Formula; Space group; Theory; Absorption of a small sphere in water (400 to 700 nm) [μm²/μm³]; Absorption of a small sphere in water (700 to 1350 nm) [μm²/μm³]
InRh2Mg2; Immm, orthorhombic; r2SCAN; 20; 5.5
GaPtRhMn; Pmmm, orthorhombic; r2SCAN; 14; 5.2
Co3ScGeC; P6/mmm, hexagonal; r2SCAN; 14; 4.4
MgIr6P4; P-6m2; r2SCAN; 9.0; 5.8
AgMg5; P-62m, hexagonal; r2SCAN; 5.4; 1.8
La2Au3Zn4In; P-4m2; r2SCAN; 24; 5.0
AlGaRh; I4mm, tetragonal; r2SCAN; 8.7; 6.6
Au10SrGe2; Fmmm, orthorhombic; r2SCAN; 20; 3.3
InZnCuPd; F-43m, cubic; r2SCAN; 28; 0.81
AlAgIrLa2; P21/m, monoclinic; r2SCAN; 18; 5.8
Y3Ni4In2; C2/m; r2SCAN; 20; 6.4
Zr5CN4; R-3m, rhombohedral; r2SCAN; 50; 1.1
Ni2Sc2Ge; C2/c, monoclinic; r2SCAN; 16; 5.7
GaMg5Ca6; Immm, orthorhombic; r2SCAN; 31; 7.7
LaFeCoP2; I-4m2; r2SCAN; 19; 6.7
La4SiPSe2; P2/m, monoclinic; r2SCAN+rVV10; 12; 8.1
Ni2SrBaP2; P-3m1, trigonal; r2SCAN; 31; 7.5
Ni2GdCaP2; P63/mmc, hexagonal; r2SCAN; 26; 7.5
Sn3In2Mg2; Cmmm, orthorhombic; r2SCAN; 5.0; 1.4
Y5ZnSi2; I4/mcm; r2SCAN; 24; 7.5
Pd8B2Sb; C2/m, monoclinic; r2SCAN; 20; 4.7
Ca3Au4In2Ga2; P-3m1; r2SCAN; 17; 6.2
RhCo4Zr; F-43m, cubic; r2SCAN; 12; 3.5
YZn3Ga2; C2/m; r2SCAN; 10; 4.0